Calculated properties

Within r2SCAN+rVV10, orthorhombic AgCeRbSe3 (space group Cmcm) is found to have a theoretical minimum vertical gap between the valence and conduction bands of 0.88 eV.

Within HSE06, monoclinic PaCsGeO5 (space group C2/c) is found to have a theoretical minimum vertical gap between the valence and conduction bands of 5.04 eV, a theoretical E_g^SOC of 4.72 eV and a theoretical direct band gap with SOC of 4.72 eV.